DFT results

Q: What does r²SCAN give for molybdenum interstitial in amorphous W4N (relaxed from the largest voids, site-averaged) (remark: a learned potential made the glass)?
A: The Bader charge of Mo (at the easiest hop's saddle) is 0.49 e, the Bader volume of Mo (at the easiest hop's saddle) is 15.0 Å³, the magnetic moment of Mo (at the easiest hop's saddle) is 0.0 μB and the distance from Mo to its nearest atom (at the easiest hop's saddle) is 2.10 Å.

Q: What does HSE06+D3(BJ)//r2SCAN+rVV10 give for Au_4 on ML 1T-HfS2 (most favorable adsorption geometry found, cluster unreacted with the surface) (remark: the same calculation in r2SCAN+rVV10 missed its lab check)?
A: The binding energy per atom against free atoms (positive if bound) is 2.13 eV and the energy to split into adsorbed clusters of 2 and 2 atoms is 1.21 eV.

Task: estimate the HISS result for an O vacancy in amorphous InGaZnO4 (cooled at 3 K/ps) (Fermi level at the conduction band minimum, against ½O2) (remark: a learned potential made the glass; not checked against measurements).
Answer: standard deviation over sites of the formation energy (charge +2) 0.84 eV

Q: What does ωB97M-V//ωB97X-D3(BJ) give for gas-phase fragmentation of the TiHF2⁻ anion to F⁻ and neutral TiHF (remark: not checked against measurements)?
A: The dissociation energy at 0 K is 4.13 eV.